Computed values

| compound | case | method | remark | result |
|---|---|---|---|---|
| stepped Rh(211) with one Rh atom at a depth of 4.5 Å replaced by Pt | - | rev-vdW-DF2 | this method missed its lab check on pure metals | ΔE_sub (Pt from Pt(s), Rh to Rh(s)) -0.05 eV |
| F substituting for one Ir atom at a depth of 0.3 Å in Al/Ir-terminated IrAl(110) | F relaxes off the site | rev-vdW-DF2 | this method missed its lab check on pure metals | substitutional formation energy E_f (μ_F from gaseous HF minus 1/2 H2, μ_Ir from bulk solid Ir) -0.12 eV; segregation energy E_seg with respect to the same type of site at a depth of 4.4 Å (negative if this site is favoured) -2.77 eV |
| W in place of one Al atom 4.1 Å below the Al/Co-terminated CoAl(110) surface | - | rev-vdW-DF2 | this method missed its lab check on pure metals | ΔE_sub (W from W(s), Al to Al(s)) 1.51 eV |
| Cl in place of one Si atom 0.5 Å below the Si/Ti-terminated C54-TiSi2(131) surface | axes a < b < c, Cl relaxes off the site | RPBE on rescaled rev-vdW-DF2 geometries | the same calculation in rev-vdW-DF2 missed its lab check on pure metals; metastable, as the impurity lies lower away from the site | substitutional formation energy E_f (μ_Cl from gaseous HCl minus 1/2 H2, μ_Si from bulk solid Si) 0.65 eV; segregation energy E_seg with respect to the same type of site at a depth of 4.6 Å (negative if this site is favoured) -1.64 eV |
| substitutional Ru on one Al site 1.1 Å below the Al-terminated Al3Ti(110) surface | - | BEEF-vdW on rescaled rev-vdW-DF2 geometries | the same calculation in rev-vdW-DF2 missed its lab check on pure metals | ΔE_sub (Ru from Ru(s), Al to Al(s)) -0.04 eV; segregation energy E_seg with respect to the same type of site at a depth of 4.0 Å (negative if this site is favoured) -0.78 eV |
| Ag in place of one Si atom 1.9 Å below the Si-terminated NbSi2(10-12) surface | - | RPBE on rescaled rev-vdW-DF2 geometries | the same calculation in rev-vdW-DF2 missed its lab check on pure metals | ΔE_sub (Ag from Ag(s), Si to Si(s)) 2.54 eV; segregation energy E_seg with respect to the same type of site at a depth of 4.1 Å (negative if this site is favoured) 0.05 eV |
| P in place of one Si atom 0.6 Å below the Si-terminated hexagonal MoSi2(10-11) surface | - | r²SCAN+rVV10 on rescaled rev-vdW-DF2 geometries | the same calculation in rev-vdW-DF2 missed its lab check on pure metals | substitutional impurity formation energy (μ_P set by gaseous PH3 minus 3/2 H2, μ_Si by bulk solid Si) -0.57 eV; segregation energy E_seg with respect to the same type of site at a depth of 4.5 Å (negative if this site is favoured) -0.71 eV |
| single B dopant replacing a host atom 2.5 Å under the Cu(110) surface | - | RPBE on rescaled rev-vdW-DF2 geometries | the same calculation in rev-vdW-DF2 missed its lab check on pure metals | substitutional impurity formation energy (μ_B set by gaseous BH3 minus 3/2 H2, μ_Cu by bulk solid Cu) 0.90 eV |
| substitutional C on one Al site 4.0 Å below the Al-terminated Al3Ta(110) surface | C relaxes off the site | rev-vdW-DF2 | this method missed its lab check on pure metals | substitutional incorporation energy (C supplied by gaseous CH4 minus 2 H2, displaced Al going to crystalline Al) 3.10 eV |
| platinum substituted for one titanium atom lying 1.3 Å beneath the aluminum-terminated (110) surface of gamma TiAl | indices of the four-atom cell | BEEF-vdW on rescaled rev-vdW-DF2 geometries | the same calculation in rev-vdW-DF2 missed its lab check on pure metals | ΔE_sub (Pt from Pt(s), Ti to Ti(s)) -1.14 eV; segregation energy E_seg with respect to the same type of site at a depth of 4.2 Å (negative if this site is favoured) -0.37 eV |
| Ge substituting for one Si atom at a depth of 1.6 Å in Ni/Si-terminated NiSi(010) | axes b < a < c | RPBE on rescaled rev-vdW-DF2 geometries | the same calculation in rev-vdW-DF2 missed its lab check on pure metals | ΔE_sub (Ge from Ge(s), Si to Si(s)) 0.60 eV; segregation energy E_seg with respect to the same type of site at a depth of 5.0 Å (negative if this site is favoured) 0.07 eV |
| substitutional Ag on one Si site 4.5 Å below the Si-terminated CoSi2(111) surface | - | RPBE on rescaled rev-vdW-DF2 geometries | the same calculation in rev-vdW-DF2 missed its lab check on pure metals; the thin clean slab is slightly more stable with its upper planes slid | ΔE_sub (Ag from Ag(s), Si to Si(s)) 2.22 eV; segregation energy E_seg with respect to the same type of site at a depth of 6.1 Å (negative if this site is favoured) 0.01 eV |
| CsCl-type RuSi(110) slab with one Al-for-Ru substitution 0.2 Å below its Ru/Si-terminated surface | - | BEEF-vdW on rescaled rev-vdW-DF2 geometries | the same calculation in rev-vdW-DF2 missed its lab check on pure metals | ΔE_sub (Al from Al(s), Ru to Ru(s)) 1.03 eV; segregation energy E_seg with respect to the same type of site at a depth of 4.2 Å (negative if this site is favoured) -1.32 eV |
| Ni_Ta defect 2.2 Å below the Ta(110) surface | - | rev-vdW-DF2 | this method missed its lab check on pure metals | E_f(Ni_Ta) referenced to solid Ta and FM bulk Ni 0.31 eV; segregation energy E_seg with respect to the same type of site at a depth of 4.6 Å (negative if this site is favoured) 0.35 eV |
| Ga substituting for one Sc atom at a depth of 0.2 Å in Al/Sc-terminated Al3Sc(111) | - | rev-vdW-DF2 | this method missed its lab check on pure metals | substitutional impurity formation energy (μ_Ga set by gaseous GaH3 minus 3/2 H2, μ_Sc by bulk solid Sc) 0.18 eV; segregation energy E_seg with respect to the same type of site at a depth of 4.9 Å (negative if this site is favoured) -1.09 eV |
| Pt_Ru defect 4.6 Å below the Ru(10-10) surface | - | RPBE on rescaled rev-vdW-DF2 geometries | the same calculation in rev-vdW-DF2 missed its lab check on pure metals | ΔE_sub (Pt from Pt(s), Ru to Ru(s)) -0.07 eV |
| As in place of one N atom 2.4 Å below the N-terminated ε-TaN(10-11) surface | - | BEEF-vdW on rescaled rev-vdW-DF2 geometries | the same calculation in rev-vdW-DF2 missed its lab check on pure metals | substitution energy (As taken from gaseous AsH3 minus 3/2 H2, N returned to gaseous NH3 minus 3/2 H2) 4.27 eV; segregation energy E_seg with respect to the same type of site at a depth of 4.8 Å (negative if this site is favoured) -0.19 eV |
| single As-for-W substitution in the uppermost atomic plane of W(110) | - | BEEF-vdW on rescaled rev-vdW-DF2 geometries | the same calculation in rev-vdW-DF2 missed its lab check on pure metals | substitutional impurity formation energy (μ_As set by gaseous AsH3 minus 3/2 H2, μ_W by bulk solid W) -1.88 eV; segregation energy E_seg with respect to the same type of site at a depth of 4.4 Å (negative if this site is favoured) -2.92 eV |
| substitutional O on one Si site 3.2 Å below the Si-terminated Mo3Si(110) surface | O relaxes off the site | RPBE on rescaled rev-vdW-DF2 geometries | the same calculation in rev-vdW-DF2 missed its lab check on pure metals | substitution energy of O for Si (O referenced to gas-phase H2O minus H2, Si to solid Si) 4.32 eV |
| Ti in place of one Pt atom in the top plane of the Pt(111) surface | - | RPBE on rescaled rev-vdW-DF2 geometries | the same calculation in rev-vdW-DF2 missed its lab check on pure metals | ΔE_sub (Ti from Ti(s), Pt to Pt(s)) -2.95 eV; segregation energy E_seg with respect to the same type of site at a depth of 4.6 Å (negative if this site is favoured) 0.95 eV |
| Cl in place of one Al atom 2.8 Å below the Al-terminated RuAl(100) surface | - | rev-vdW-DF2 | this method missed its lab check on pure metals | substitutional formation energy E_f (μ_Cl from gaseous HCl minus 1/2 H2, μ_Al from bulk solid Al) 4.44 eV; segregation energy E_seg with respect to the same type of site at a depth of 5.8 Å (negative if this site is favoured) -0.29 eV |
| O substituting for one Si atom at a depth of 0.4 Å in Sc-terminated ScSi(010) | axes c < a < b, O relaxes off the site | r²SCAN+rVV10 on rescaled rev-vdW-DF2 geometries | the same calculation in rev-vdW-DF2 missed its lab check on pure metals; metastable, as a structure with a displaced host atom lies lower | substitution energy of O for Si (O referenced to gas-phase H2O minus H2, Si to solid Si) -0.47 eV; segregation energy E_seg with respect to the same type of site at a depth of 5.4 Å (negative if this site is favoured) -0.53 eV |
| C in place of one Mo atom in the top plane of the Mo(110) surface | C relaxes off the site | RPBE on rescaled rev-vdW-DF2 geometries | the same calculation in rev-vdW-DF2 missed its lab check on pure metals | substitutional incorporation energy (C supplied by gaseous CH4 minus 2 H2, displaced Mo going to crystalline Mo) 2.55 eV; segregation energy E_seg with respect to the same type of site at a depth of 4.4 Å (negative if this site is favoured) -1.41 eV |
| H in place of one Ni atom 2.1 Å below the Al/Ni-terminated NiAl(110) surface | H sits at the side of the vacancy, whose formation is included | r²SCAN+rVV10 on rescaled rev-vdW-DF2 geometries | the same calculation in rev-vdW-DF2 missed its lab check on pure metals | substitution energy (H taken from gaseous ½ H2, Ni returned to ferromagnetic solid Ni) 1.40 eV; segregation energy E_seg with respect to the same type of site at a depth of 4.2 Å (negative if this site is favoured) -0.04 eV |
| N in place of one Rh atom 2.3 Å below the Al/Rh-terminated RhAl(110) surface | N relaxes off the site | BEEF-vdW on rescaled rev-vdW-DF2 geometries | the same calculation in rev-vdW-DF2 missed its lab check on pure metals; metastable, as the impurity lies lower away from the site | substitutional impurity formation energy (μ_N set by gaseous NH3 minus 3/2 H2, μ_Rh by bulk solid Rh) 3.79 eV; segregation energy E_seg with respect to the same type of site at a depth of 4.3 Å (negative if this site is favoured) -0.44 eV |
| Cu on W's site in amorphous Ta40W35Si25 | mean over sites | RPBE on r²SCAN geometries | not checked against measurements; a learned potential made the glass; only 2 sites gave a value | substitutional formation energy referenced to bulk Cu and bulk W 0.19 eV |
| substitutional Mg on one Si site 1.4 Å below the Si-terminated NiSi2(111) surface | - | r²SCAN+rVV10 on rescaled rev-vdW-DF2 geometries | the same calculation in rev-vdW-DF2 missed its lab check on pure metals | ΔE_sub (Mg from Mg(s), Si to Si(s)) 0.38 eV; segregation energy E_seg with respect to the same type of site at a depth of 4.6 Å (negative if this site is favoured) 0.71 eV |
| stepped Ir(211) with one Ir atom at a depth of 4.6 Å replaced by Zn | - | r²SCAN+rVV10 on rescaled rev-vdW-DF2 geometries | the same calculation in rev-vdW-DF2 missed its lab check on pure metals | ΔE_sub (Zn from Zn(s), Ir to Ir(s)) -0.04 eV |
| N in place of one Ti atom 4.2 Å below the TiN(100) surface | N relaxes off the site | r²SCAN+rVV10 on rescaled rev-vdW-DF2 geometries | the same calculation in rev-vdW-DF2 missed its lab check on pure metals; run without spin, though it may be magnetic | substitutional impurity formation energy (μ_N set by gaseous NH3 minus 3/2 H2, μ_Ti by bulk solid Ti) 7.68 eV |
| C in place of one Si atom in the top plane of the Si-terminated tetragonal WSi2(112) surface | C relaxes off the site | r²SCAN+rVV10 on rescaled rev-vdW-DF2 geometries | the same calculation in rev-vdW-DF2 missed its lab check on pure metals | substitutional incorporation energy (C supplied by gaseous CH4 minus 2 H2, displaced Si going to crystalline Si) 2.95 eV; segregation energy E_seg with respect to the same type of site at a depth of 4.4 Å (negative if this site is favoured) -1.95 eV |
| Mg substituting for one Ta atom at a depth of 4.2 Å in Si-terminated TaSi2(10-12) | - | rev-vdW-DF2 | this method missed its lab check on pure metals | ΔE_sub (Mg from Mg(s), Ta to Ta(s)) 2.75 eV |
| Si atom occupying an Ta site in amorphous Ta50Si20N30 | mean over sites | DFT (r2SCAN) | not checked against measurements; a learned potential made the glass | substitutional formation energy referenced to bulk Si and bulk Ta 1.66 eV |